First-principles data

When Sc3SbSeTe5 (Cm, No. 8) is calculated with PBEsol, the calculated band gap is 0.5 eV.